Q: What does DFT-PBE give for 6H-SiC [P63mc] (started as P63mc (form 2))?
A: The relative energy E_rel (reference: P3m1 structure) is -0.14 meV atom⁻¹.

Task: estimate the Stillinger-Weber (force field) result for ordered ZnS0.5Se0.5 [R3m, no. 160].
Answer: relative energy E_rel (reference: P3m1 structure) 2.23 meV atom⁻¹